DFT results

r2SCAN predicts that CoPu₃ in Cmcm has a shear modulus of 22 GPa and a Young's modulus of 57 GPa.
r2SCAN+U gives Ba₂CuFeO₆Pb₂ in Pnc2 a shear modulus of 29 GPa and a Young's modulus of 77 GPa.